Crystal  Symmetry  Functional  Remark  Frequency of the lowest Γ-point optical mode (negative values denote imaginary frequencies) [cm-1]
Zr2VMo  Fm-3m  MACE-MPA-0 (machine-learned potential)  not the ground state  -47.41